Computed values

When SrPbSnO4 (Cmcm, No. 63) is calculated with LAK (remark: doubtful: it includes the strain energy of another functional's geometry), the formation energy from the elements is -2.12 eV/atom.
We ran MS-B86bl on Ba4Ga3Si (Pmm2, No. 25) (remark: doubtful: it includes the strain energy of another functional's geometry) and found that its formation energy from the elements is -0.38 eV/atom.